Ca2 Cu3 (space group P-3m1, #164) was studied in r²SCAN+rVV10, where its calculated energy band gap equals 0.00 eV.